Relaxed structures from a DFT study of these cases:
- an N dangling bond (backed by two Ga and one Al) with added F near the interface of Al2O3 on Al0.25Ga0.75N(0001)
- an N dangling bond (backed by two Ga and one Al) near the interface of Al2O3 on Al0.25Ga0.75N(0001)

They can include metastable forms and reference structures, such as a clean host or a free molecule. Learned potentials proposed many of the starting structures, and made any amorphous part.

A periodic cell (Al71FGa56H3N75O79, charge +2), relaxed in r2SCAN:
285
Lattice="11.4785 0 0 -0.4415 11.47 0 -0.3357 -0.4538 23.5157" pbc="T T T"
N 3.491 0.894 0.029
N 2.528 4.005 0.131
N 10.935 4.791 0.117
N 7.837 5.498 0.104
N 0.787 10.098 0.053
N 0.352 1.687 0.203
N 8.706 2.403 0.18
N 4.697 6.293 0.223
N 6.902 8.593 0.198
N 6.523 0.158 0.342
N 10.016 7.852 0.321
N 3.934 9.333 0.252
N 9.099 10.93 0.337
N 5.597 3.174 0.417
N 1.73 7.06 0.432
Ga 2.178 2.175 0.737
Al 5.155 1.399 0.804
Ga 10.47 3 0.758
Ga 7.393 3.738 0.753
Ga 4.284 4.499 0.821
Ga 9.571 6.012 0.816
Ga 6.535 6.768 0.794
Ga 0.31 8.384 0.846
Ga 2.547 10.622 0.759
Ga 10.943 11.344 0.809
Al 8.269 0.717 0.902
Ga 1.187 5.2 0.852
Al 3.516 7.597 0.892
Ga 8.647 9.101 0.905
Al 5.652 9.833 0.873
N 5.158 1.373 2.737
N 2.145 2.167 2.712
N 10.507 2.967 2.716
N 2.539 10.666 2.725
N 8.23 0.681 2.78
N 7.399 3.731 2.759
N 4.298 4.495 2.785
N 1.224 5.292 2.792
N 9.606 6.017 2.775
N 6.513 6.799 2.757
N 3.397 7.565 2.767
N 0.387 8.302 2.789
N 8.716 9.09 2.824
N 5.65 9.889 2.76
N 10.94 11.369 2.753
Ga 5.625 3.183 3.344
Al 6.502 0.169 3.37
Al 3.419 0.921 3.364
Ga 0.356 1.693 3.364
Ga 8.742 2.461 3.381
Ga 2.524 3.964 3.378
Ga 10.931 4.742 3.403
Ga 7.832 5.521 3.382
Ga 4.747 6.294 3.386
Al 1.673 7.043 3.392
Ga 10.063 7.81 3.39
Ga 6.945 8.584 3.417
Ga 3.859 9.375 3.369
Ga 0.799 10.113 3.401
Ga 9.16 10.888 3.401
N 6.518 0.173 5.265
N 3.395 0.892 5.273
N 0.307 1.72 5.321
N 8.779 2.473 5.336
N 5.641 3.212 5.302
N 2.539 3.972 5.321
N 7.809 5.544 5.333
N 4.79 6.312 5.333
N 1.657 7.034 5.284
N 10.029 7.837 5.341
N 3.834 9.388 5.315
N 0.819 10.123 5.346
N 10.919 4.704 5.358
N 6.984 8.561 5.367
N 9.168 10.836 5.353
Ga 8.283 0.673 5.937
Ga 5.167 1.422 5.915
Ga 7.412 3.731 5.933
Ga 4.314 4.504 5.909
Ga 9.607 6.029 5.935
Al 6.525 6.809 5.923
Ga 3.417 7.583 5.927
Ga 0.341 8.327 5.946
Al 8.73 9.086 5.937
Ga 5.626 9.862 5.928
Al 2.542 10.628 5.94
Ga 11.385 -0.085 5.966
Ga 2.09 2.185 5.964
Al 10.505 2.955 5.964
Ga 1.215 5.256 5.966
N 4.271 4.492 7.842
N 6.534 6.803 7.806
N 8.754 9.094 7.836
N 2.564 10.602 7.834
N -0.058 -0.056 7.925
N 8.287 0.7 7.895
N 5.161 1.44 7.863
N 2.057 2.223 7.932
N 10.499 2.9 7.872
N 7.443 3.696 7.883
N 1.251 5.223 7.933
N 9.618 6.011 7.874
N 3.431 7.619 7.872
N 0.347 8.312 7.891
N 5.587 9.87 7.875
Ga 5.628 3.232 8.446
Ga 4.755 6.298 8.421
Ga 6.502 0.188 8.502
Ga 3.393 0.916 8.52
Al 8.754 2.444 8.469
Al 2.572 3.965 8.487
Ga 10.91 4.718 8.517
Ga 7.842 5.523 8.478
Ga 1.678 7.05 8.515
Ga 10.061 7.793 8.516
Ga 6.963 8.612 8.451
Al 3.853 9.373 8.478
Ga 0.807 10.091 8.544
Ga 9.198 10.88 8.501
Al 0.333 1.683 8.554
N 4.769 6.279 10.333
N 8.781 2.45 10.359
N 5.609 3.267 10.374
N 2.657 3.975 10.392
N 7.818 5.533 10.421
N 6.941 8.691 10.381
N 3.857 9.409 10.368
N 6.465 0.202 10.469
N 3.37 0.885 10.483
N 0.307 1.674 10.496
N 10.881 4.693 10.482
N 1.696 7.027 10.481
N 10.066 7.756 10.457
N 0.849 10.04 10.502
N 9.22 10.875 10.453
Ga 7.408 3.713 10.912
Ga 1.242 5.198 10.894
Ga 8.279 0.674 11.044
Ga 5.122 1.513 11.03
Al 10.47 2.926 11.049
Al 4.387 4.561 10.983
Ga 6.502 6.853 10.967
Ga 3.494 7.596 10.981
Ga 8.746 9.098 11.011
Al 5.592 9.898 10.995
Ga 2.088 2.225 11.069
Al 2.553 10.592 11.11
Ga -0.052 -0.187 11.195
Ga 9.548 6.006 11.18
Ga 0.345 8.255 11.152
H 8.329 0.6 12.597
O 7.354 3.356 12.736
O 4.771 4.774 12.731
O 1.188 4.997 12.721
O 6.597 7.34 12.725
O 5.331 9.903 12.729
O 4.743 2.025 12.839
O 3.872 7.47 12.779
O 9.067 8.951 12.824
O 10.421 2.984 12.868
O 2.581 10.767 12.896
O 1.873 2.425 12.984
O 9.017 6.109 13.002
O 0.244 7.877 13.043
O -0.253 10.724 12.992
Al 5.703 3.393 13.605
Al 8.152 7.637 13.564
Al 8.779 2.869 13.737
Al 0.528 3.575 13.666
Al 5.316 8.292 13.699
Al 3.998 6.021 13.802
Al 0.86 6.383 13.781
Al 4.155 10.735 13.826
Al 3.325 2.169 13.972
Al 10.576 9.174 13.96
Al 1.144 11.147 14.178
O 8.696 1.269 14.557
O -0.339 5.359 14.595
O 2.417 6.177 14.662
O 6.966 8.57 14.748
O 5.565 0.395 14.793
O 4.148 3.565 14.798
Al 9.364 5.716 14.784
O 5.109 6.772 14.915
O 4.232 9.307 14.862
O 3.117 0.672 14.96
O 9.056 3.957 15.048
O 9.632 7.611 14.978
O 0.442 0.797 15.056
O 6.708 2.917 15.06
O 0.748 9.647 15.121
O 9.473 10.19 15.111
Al 10.168 0.439 15.232
Al 7.055 1.094 15.412
O 0.869 3.356 15.399
O 7.555 5.877 15.468
Al 7.998 9.553 15.841
Al 6.517 7.238 15.998
Al 7.524 4.161 16.132
Al 4.531 0.748 16.314
Al -0.105 4.747 16.33
Al 2.356 6.365 16.428
O 7.282 11.036 16.402
Al 0.524 1.934 16.524
Al 4.349 3.882 16.534
Al 4.025 9.042 16.553
O 10.276 1.294 16.753
O 9.753 5.703 16.806
O 2.509 8.114 16.753
Al 0.986 9.134 16.78
O 0.747 6.138 16.904
Al 9.658 7.487 16.897
O 6.148 1.358 17.015
O 3.798 2.272 17.031
O 7.992 8.172 16.97
O 5.937 4.493 17.114
O 5.32 7.972 17.207
O 3.269 5.111 17.279
O 10.804 8.798 17.308
O 3.943 10.681 17.288
O -0.219 3.405 17.539
O 8.47 3.723 17.652
Al 7.157 0.311 17.918
Al 9.596 2.399 17.942
O 1.509 1.31 17.961
O 1.56 9.831 18.373
Al 9.08 5.269 18.538
Al 3.101 2.183 18.627
O 8.462 1.141 18.666
Al 5.902 4.632 18.897
O 9.715 7.126 18.858
Al 5.064 7.618 18.925
Al 10.251 9.207 18.983
Al 1.493 -0.08 19.126
O 5.887 10.745 19.087
O 2.085 3.577 19.17
Al 2.937 5.212 19.212
O 8.656 10.041 19.218
Al 4.07 10.6 19.202
O -0.655 10.928 19.208
O 4.815 3.249 19.342
Al 0.257 3.381 19.331
O 4.666 5.948 19.257
O 3.744 8.759 19.255
O 1.695 6.564 19.386
O 3.385 0.577 19.467
O 10.555 2.064 19.474
O 10.631 4.843 19.483
Al 1.941 8.38 19.517
Al 9.82 0.406 19.573
O 7.503 5.141 19.552
Al -0.191 6.58 19.704
Al 7.079 9.637 19.736
O 6.477 8.039 19.814
O 0.103 8.431 19.961
O 1.566 -0.265 21.037
Al 5.174 2.914 21.055
O 3.125 4.954 21.095
O 0.55 3.545 21.217
O 4.003 10.571 21.19
O 9.233 0.548 21.299
O 6.605 2.002 21.343
O 2.052 8.726 21.296
O 10.707 6.272 21.434
Al 3.205 0.407 21.548
O 3.504 2.25 21.476
O 8.889 3.757 21.472
O 5.766 4.64 21.464
Al 7.557 5.044 21.483
O 7.197 9.69 21.514
O 7.959 6.834 21.622
O 4.792 7.553 21.606
O 9.986 9.21 21.618
Al 0.457 9.555 21.607
Al 10.567 4.465 21.703
Al 8.276 2.044 21.797
Al 2.246 3.567 21.756
Al 6.586 8.001 21.751
Al 4.446 5.806 21.862
Al 3.664 8.951 21.89
Al 9.578 7.47 22.003
Al 8.715 10.407 22.031
F 1.608 6.49 22.49
H 0.019 1.211 22.696
H 6.195 -0.298 22.83

A periodic cell (Al71FGa56H3N75O79), relaxed in HSE06:
285
Lattice="11.4785 0 0 -0.4415 11.47 0 -0.3357 -0.4538 23.5157" pbc="T T T"
N 3.484 0.885 0.021
N 5.567 3.185 0.056
N 2.522 4.002 0.125
N 10.946 4.793 0.128
N 7.841 5.497 0.079
N 0.794 10.092 0.06
N 0.35 1.685 0.208
N 8.714 2.4 0.159
N 4.702 6.293 0.212
N 6.904 8.599 0.194
N 6.525 0.168 0.326
N 10.025 7.848 0.325
N 3.935 9.329 0.256
N 9.105 10.926 0.332
N 1.736 7.061 0.426
Al 5.165 1.464 0.732
Ga 2.18 2.176 0.727
Ga 7.339 3.722 0.691
Ga 10.463 3.002 0.758
Ga 4.313 4.467 0.776
Ga 9.565 6.002 0.814
Ga 6.537 6.765 0.782
Ga 2.557 10.625 0.762
Ga 10.946 11.344 0.809
Al 8.272 0.721 0.886
Ga 1.201 5.199 0.858
Al 3.526 7.587 0.893
Ga 0.318 8.38 0.859
Ga 8.65 9.1 0.901
Al 5.654 9.844 0.867
N 5.162 1.394 2.679
N 2.146 2.169 2.706
N 10.507 2.968 2.712
N 7.39 3.727 2.695
N 4.306 4.492 2.738
N 6.515 6.799 2.741
N 2.543 10.668 2.726
N 8.233 0.682 2.765
N 1.23 5.293 2.795
N 9.606 6.013 2.77
N 3.4 7.564 2.767
N 0.388 8.304 2.798
N 8.717 9.09 2.818
N 5.65 9.893 2.754
N 10.941 11.369 2.753
Al 6.494 0.185 3.343
Al 3.435 0.931 3.34
Ga 5.631 3.194 3.324
Ga 0.357 1.697 3.358
Ga 8.725 2.475 3.358
Ga 2.548 3.968 3.364
Ga 10.934 4.742 3.398
Ga 7.824 5.503 3.361
Ga 4.752 6.279 3.369
Al 1.677 7.043 3.394
Ga 10.059 7.805 3.389
Ga 6.944 8.579 3.409
Ga 3.862 9.375 3.364
Ga 0.802 10.117 3.403
Ga 9.155 10.89 3.395
N 6.516 0.179 5.244
N 3.399 0.896 5.258
N 0.307 1.721 5.316
N 8.778 2.475 5.317
N 5.64 3.213 5.283
N 2.541 3.973 5.312
N 7.806 5.544 5.316
N 4.792 6.313 5.323
N 1.66 7.035 5.287
N 10.03 7.838 5.338
N 3.835 9.389 5.31
N 0.82 10.126 5.347
N 9.167 10.838 5.348
N 10.92 4.705 5.353
N 6.983 8.562 5.36
Ga 8.281 0.68 5.927
Ga 5.171 1.429 5.903
Ga 7.411 3.733 5.92
Ga 4.318 4.504 5.899
Ga 9.598 6.026 5.928
Al 6.528 6.806 5.916
Ga 3.426 7.582 5.922
Ga 0.342 8.328 5.943
Al 8.73 9.086 5.934
Ga 5.629 9.87 5.919
Al 2.546 10.633 5.93
Ga 11.384 -0.081 5.965
Ga 2.091 2.189 5.952
Al 10.498 2.955 5.952
Ga 1.218 5.251 5.958
N 4.269 4.495 7.838
N 6.533 6.807 7.802
N 8.751 9.099 7.829
N 2.564 10.608 7.829
N -0.059 -0.051 7.921
N 8.283 0.705 7.885
N 5.158 1.445 7.854
N 2.056 2.227 7.927
N 10.497 2.904 7.862
N 7.436 3.7 7.872
N 1.25 5.226 7.931
N 9.616 6.012 7.867
N 3.432 7.623 7.873
N 0.346 8.316 7.889
N 5.584 9.877 7.865
Ga 5.626 3.235 8.441
Ga 4.758 6.299 8.417
Ga 6.96 8.619 8.441
Ga 6.499 0.193 8.504
Ga 3.394 0.922 8.513
Al 0.328 1.688 8.546
Al 8.747 2.449 8.461
Al 2.571 3.969 8.482
Ga 10.905 4.718 8.507
Ga 7.84 5.523 8.47
Ga 1.678 7.053 8.51
Ga 10.056 7.794 8.508
Al 3.856 9.379 8.471
Ga 0.807 10.095 8.539
Ga 9.193 10.886 8.501
N 8.777 2.471 10.343
N 4.769 6.279 10.336
N 5.604 3.27 10.376
N 2.652 3.98 10.391
N 7.811 5.537 10.418
N 6.938 8.699 10.374
N 3.854 9.415 10.366
N 9.215 10.884 10.447
N 6.461 0.207 10.464
N 3.367 0.892 10.48
N 0.303 1.681 10.495
N 10.876 4.699 10.477
N 1.694 7.029 10.482
N 10.062 7.76 10.453
N 0.85 10.044 10.502
Ga 7.405 3.716 10.916
Ga 1.235 5.2 10.89
Ga 5.123 1.514 11.028
Al 10.458 2.933 11.042
Al 4.384 4.561 10.986
Ga 6.504 6.867 10.96
Ga 3.496 7.598 10.972
Ga 8.747 9.107 11.001
Al 5.593 9.909 10.989
Ga 8.282 0.689 11.056
Ga 2.085 2.23 11.066
Ga 0.34 8.255 11.146
Al 2.553 10.601 11.11
Ga -0.059 -0.185 11.183
Ga 9.539 6.011 11.173
H 8.32 0.715 12.595
O 7.336 3.365 12.746
O 1.162 4.991 12.719
O 6.607 7.349 12.723
O 5.332 9.908 12.728
O 4.738 2.022 12.844
O 4.739 4.761 12.75
O 3.883 7.48 12.772
O 9.075 8.956 12.82
O 10.407 2.978 12.866
O 2.591 10.784 12.904
O 1.879 2.429 12.986
O 9.009 6.111 13.005
O 0.241 7.872 13.046
O -0.239 10.723 12.986
Al 5.693 3.382 13.625
Al 8.165 7.645 13.557
Al 8.758 2.848 13.745
Al 0.514 3.564 13.665
Al 5.328 8.295 13.694
Al 3.999 6.04 13.796
Al 0.842 6.371 13.784
Al 4.164 10.735 13.835
Al 10.58 9.19 13.945
Al 3.327 2.16 13.982
Al 1.142 11.15 14.185
O 8.698 1.278 14.617
O -0.359 5.352 14.594
O 2.416 6.171 14.647
O 6.974 8.563 14.749
O 5.553 0.399 14.811
O 4.157 3.525 14.842
Al 9.339 5.704 14.795
O 5.113 6.779 14.909
O 4.248 9.306 14.866
O 3.11 0.681 14.985
O 9.029 3.954 15.044
O 9.602 7.602 14.983
O 0.446 0.798 15.058
O 6.701 2.909 15.077
O 0.75 9.646 15.119
O 9.484 10.193 15.11
Al 10.174 0.444 15.255
Al 7.054 1.083 15.429
O 0.853 3.349 15.394
O 7.529 5.852 15.526
Al 8.016 9.541 15.835
Al 6.518 7.24 16.002
Al 7.509 4.138 16.175
Al 4.525 0.752 16.349
Al -0.111 4.738 16.325
Al 2.363 6.348 16.419
O 7.282 11.01 16.401
Al 0.554 1.926 16.55
Al 4.361 3.856 16.584
Al 4.032 9.031 16.557
O 2.516 8.101 16.73
O 10.315 1.276 16.776
O 9.754 5.688 16.804
Al 0.989 9.11 16.77
O 0.75 6.134 16.871
Al 9.648 7.469 16.906
O 6.163 1.333 17.028
O 7.991 8.172 16.972
O 3.825 2.26 17.128
O 5.939 4.413 17.222
O 5.317 7.95 17.213
O 3.278 5.111 17.282
O 10.806 8.777 17.296
O 3.956 10.664 17.294
O -0.204 3.401 17.54
O 8.498 3.702 17.66
Al 7.173 0.286 17.923
Al 9.62 2.383 17.946
O 1.514 1.32 17.986
O 1.556 9.808 18.358
Al 9.087 5.243 18.548
O 8.493 1.105 18.646
Al 3.261 2.231 18.802
O 9.721 7.112 18.845
Al 5.066 7.59 18.933
Al 5.893 4.55 19.041
Al 10.274 9.204 18.971
Al 1.514 -0.079 19.1
O 5.904 10.714 19.083
O 2.1 3.586 19.194
Al 2.936 5.213 19.239
O 3.744 8.741 19.245
O 8.679 10.016 19.223
Al 4.087 10.576 19.212
O -0.638 10.918 19.185
Al 0.277 3.368 19.327
O 4.66 5.925 19.283
O 1.692 6.564 19.375
O 3.393 0.524 19.468
O 10.56 2.062 19.478
O 4.792 3.193 19.519
O 10.653 4.841 19.464
Al 1.94 8.376 19.515
Al 9.845 0.394 19.567
O 7.533 5.118 19.571
Al -0.194 6.57 19.697
Al 7.101 9.613 19.732
O 6.476 8.028 19.815
O 0.104 8.419 19.958
O 1.555 -0.295 21.023
O 3.11 4.967 21.127
O 6.697 2.009 21.235
O 0.542 3.543 21.215
O 4.003 10.553 21.196
O 9.277 0.532 21.292
O 2.055 8.714 21.291
O 3.401 2.2 21.433
Al 5.208 2.869 21.401
O 5.794 4.687 21.429
O 10.703 6.266 21.425
Al 3.176 0.38 21.542
O 8.925 3.763 21.484
Al 7.584 5.05 21.508
O 7.218 9.681 21.504
O 7.975 6.852 21.617
O 4.797 7.562 21.603
O 10.006 9.204 21.628
Al 0.461 9.545 21.611
Al 2.234 3.556 21.749
Al 10.58 4.464 21.722
Al 8.315 2.041 21.776
Al 6.594 8.001 21.757
Al 4.457 5.811 21.855
Al 3.663 8.943 21.898
Al 9.588 7.468 22.01
Al 8.731 10.4 22.026
F 1.572 6.516 22.512
H 0.012 1.208 22.704
H 6.214 -0.306 22.817

A periodic cell (Al71FGa56H3N75O79, charge -1, net moment 1 μB), relaxed in HSE06:
285
Lattice="11.4785 0 0 -0.4415 11.47 0 -0.3357 -0.4538 23.5157" pbc="T T T"
N 3.489 0.889 0.038
N 5.577 3.176 0.069
N 2.533 3.995 0.133
N 10.943 4.782 0.12
N 7.858 5.495 0.083
N 0.794 10.119 0.085
N 0.354 1.692 0.221
N 8.716 2.399 0.162
N 6.929 8.598 0.203
N 6.536 0.167 0.329
N 4.772 6.256 0.286
N 10.027 7.859 0.327
N 3.946 9.361 0.274
N 9.113 10.932 0.34
N 1.649 7.06 0.626
Al 5.173 1.458 0.735
Ga 2.187 2.176 0.74
Ga 7.343 3.726 0.692
Al 3.468 7.558 0.744
Ga 10.463 3.005 0.758
Ga 4.333 4.46 0.791
Ga 1.199 5.208 0.831
Ga 9.578 6.005 0.808
Ga 6.556 6.761 0.795
Ga 2.573 10.628 0.775
Ga 10.949 11.357 0.83
Al 8.274 0.723 0.888
Ga 0.311 8.394 0.876
Ga 8.656 9.101 0.907
Al 5.657 9.836 0.859
N 5.166 1.392 2.688
N 2.148 2.165 2.719
N 10.504 2.969 2.718
N 7.394 3.727 2.702
N 3.407 7.564 2.723
N 2.543 10.67 2.74
N 8.234 0.684 2.771
N 4.308 4.481 2.757
N 1.227 5.275 2.798
N 9.612 6.016 2.772
N 6.534 6.801 2.761
N 0.368 8.328 2.831
N 8.72 9.096 2.828
N 5.659 9.893 2.756
N 10.939 11.38 2.772
Al 6.495 0.179 3.342
Al 3.439 0.928 3.345
Ga 5.635 3.192 3.328
Ga 4.747 6.292 3.333
Al 1.684 7.048 3.342
Ga 3.863 9.354 3.333
Ga 0.358 1.704 3.364
Ga 8.726 2.475 3.359
Ga 2.548 3.968 3.364
Ga 10.937 4.744 3.395
Ga 7.831 5.504 3.364
Ga 10.056 7.808 3.397
Ga 6.947 8.582 3.409
Ga 0.804 10.127 3.413
Ga 9.155 10.892 3.401
N 6.517 0.177 5.248
N 3.4 0.896 5.267
N 0.307 1.722 5.325
N 8.778 2.473 5.324
N 5.643 3.21 5.292
N 2.541 3.971 5.318
N 7.809 5.54 5.323
N 4.791 6.312 5.311
N 1.66 7.034 5.265
N 10.026 7.835 5.35
N 3.835 9.386 5.3
N 10.918 4.703 5.357
N 6.984 8.563 5.366
N 0.82 10.13 5.36
N 9.167 10.838 5.357
Ga 8.279 0.678 5.929
Ga 5.172 1.427 5.904
Ga 7.411 3.731 5.921
Ga 4.319 4.508 5.888
Ga 1.219 5.256 5.944
Ga 9.598 6.024 5.93
Al 6.524 6.804 5.906
Ga 3.424 7.579 5.902
Ga 0.346 8.323 5.929
Al 8.727 9.084 5.937
Ga 5.624 9.865 5.911
Al 2.55 10.628 5.925
Ga 11.383 -0.081 5.968
Ga 2.092 2.189 5.953
Al 10.498 2.955 5.954
N 4.267 4.493 7.835
N 6.529 6.804 7.799
N 8.748 9.096 7.835
N 2.564 10.604 7.829
N -0.063 -0.053 7.927
N 8.279 0.703 7.89
N 5.156 1.442 7.858
N 2.054 2.223 7.931
N 10.494 2.901 7.866
N 7.434 3.697 7.877
N 1.247 5.224 7.927
N 9.614 6.008 7.872
N 3.429 7.619 7.865
N 0.345 8.311 7.884
N 5.581 9.874 7.864
Ga 5.622 3.232 8.439
Ga 4.753 6.296 8.411
Ga 6.955 8.615 8.438
Ga 6.495 0.187 8.504
Ga 3.392 0.917 8.512
Al 0.326 1.686 8.547
Al 8.744 2.446 8.462
Al 2.569 3.967 8.476
Ga 10.905 4.716 8.505
Ga 7.835 5.521 8.468
Ga 1.677 7.051 8.502
Ga 10.055 7.791 8.504
Al 3.853 9.373 8.466
Ga 0.806 10.09 8.532
Ga 9.189 10.883 8.502
N 8.771 2.467 10.344
N 4.764 6.274 10.333
N 5.597 3.265 10.376
N 2.648 3.975 10.388
N 7.805 5.533 10.417
N 6.931 8.695 10.374
N 3.849 9.408 10.364
N 9.209 10.878 10.448
N 6.455 0.201 10.467
N 3.362 0.886 10.481
N 0.299 1.677 10.497
N 10.872 4.695 10.477
N 1.69 7.025 10.477
N 10.058 7.755 10.451
N 0.846 10.038 10.497
Ga 7.398 3.712 10.915
Ga 1.232 5.197 10.886
Ga 5.118 1.508 11.029
Al 10.453 2.928 11.042
Al 4.378 4.557 10.985
Ga 6.498 6.863 10.96
Ga 3.491 7.592 10.97
Ga 8.741 9.1 11.001
Al 5.586 9.903 10.993
Ga 8.277 0.684 11.055
Ga 2.08 2.226 11.068
Ga 0.336 8.25 11.143
Al 2.548 10.594 11.107
Ga -0.064 -0.191 11.18
Ga 9.533 6.006 11.172
H 8.317 0.712 12.594
O 7.323 3.354 12.744
O 1.165 4.986 12.714
O 6.597 7.344 12.722
O 5.316 9.903 12.732
O 4.73 2.012 12.845
O 4.729 4.753 12.751
O 3.873 7.473 12.771
O 9.065 8.943 12.819
O 10.399 2.971 12.864
O 2.579 10.769 12.9
O 1.873 2.424 12.987
O 9 6.098 13.003
O 0.234 7.86 13.041
O -0.25 10.711 12.98
Al 5.682 3.372 13.629
Al 8.156 7.632 13.562
Al 8.745 2.837 13.743
Al 0.503 3.565 13.667
Al 5.318 8.289 13.7
Al 3.989 6.034 13.798
Al 0.838 6.363 13.784
Al 4.145 10.728 13.846
Al 10.568 9.175 13.947
Al 3.318 2.148 13.987
Al 1.129 11.138 14.18
O 8.686 1.265 14.611
O -0.362 5.331 14.58
O 2.408 6.166 14.65
O 6.964 8.556 14.748
O 5.545 0.39 14.818
O 4.151 3.511 14.843
Al 9.334 5.691 14.798
O 5.105 6.773 14.905
O 4.235 9.297 14.875
O 3.105 0.658 14.978
O 9.015 3.942 15.037
O 9.595 7.591 14.975
O 0.434 0.788 15.05
O 6.693 2.899 15.078
O 0.733 9.633 15.11
O 9.471 10.186 15.103
Al 10.162 0.436 15.251
Al 7.046 1.073 15.435
O 0.846 3.338 15.393
O 7.517 5.845 15.518
Al 8.008 9.53 15.837
Al 6.507 7.231 16.009
Al 7.497 4.132 16.18
Al -0.118 4.728 16.324
Al 4.523 0.734 16.366
Al 2.356 6.338 16.427
O 7.277 11 16.405
Al 0.545 1.917 16.549
Al 4.356 3.843 16.59
Al 4.022 9.021 16.573
O 2.498 8.095 16.725
O 10.302 1.275 16.767
O 9.749 5.665 16.775
Al 0.973 9.104 16.763
O 0.737 6.131 16.866
Al 9.635 7.443 16.914
O 6.161 1.324 17.032
O 7.982 8.156 16.963
O 3.823 2.244 17.128
O 5.934 4.407 17.224
O 5.306 7.938 17.214
O 3.265 5.091 17.268
O 10.781 8.771 17.273
O 3.959 10.65 17.307
O -0.215 3.397 17.54
O 8.492 3.697 17.658
Al 7.167 0.274 17.931
Al 9.613 2.38 17.945
O 1.499 1.302 17.963
O 1.533 9.813 18.341
O 8.487 1.102 18.644
Al 9.076 5.231 18.562
Al 3.288 2.227 18.817
O 9.698 7.045 18.818
Al 10.286 9.233 18.942
Al 5.074 7.585 18.952
Al 1.521 -0.065 19.102
Al 5.878 4.561 19.059
O 5.906 10.704 19.097
O 2.093 3.56 19.163
O 3.728 8.718 19.242
O 8.687 10.022 19.194
O -0.634 10.928 19.194
Al 0.281 3.351 19.329
Al 2.937 5.186 19.256
O 4.642 5.924 19.256
Al 4.086 10.55 19.257
O 1.7 6.549 19.382
O 3.389 0.507 19.458
O 10.554 2.056 19.472
O 4.793 3.186 19.507
O 10.648 4.82 19.492
Al 1.904 8.379 19.5
Al 9.84 0.396 19.57
O 7.524 5.103 19.577
Al -0.191 6.555 19.684
Al 7.118 9.599 19.719
O 6.535 8.007 19.759
O 0.065 8.379 19.886
O 1.515 -0.196 21.044
O 3.146 4.85 21.098
O 6.696 2.062 21.237
O 0.548 3.514 21.217
O 1.981 8.866 21.223
O 3.982 10.506 21.203
O 9.268 0.537 21.292
O 3.42 2.168 21.432
Al 5.198 2.918 21.415
O 5.755 4.737 21.438
O 8.928 3.773 21.483
Al 7.559 5.051 21.518
O 10.797 6.274 21.45
O 7.256 9.668 21.488
Al 3.186 0.357 21.561
O 8.033 6.845 21.607
O 4.915 7.595 21.574
O 10.039 9.227 21.63
Al 0.439 9.643 21.645
Al 10.591 4.461 21.71
Al 8.312 2.058 21.779
Al 2.241 3.504 21.761
Al 6.647 7.991 21.759
Al 4.336 5.89 21.917
Al 3.603 8.829 21.908
Al 9.644 7.467 22.011
Al 8.744 10.408 22.036
F 2.79 6.927 22.312
H 0.025 1.211 22.718
H 6.21 -0.314 22.821
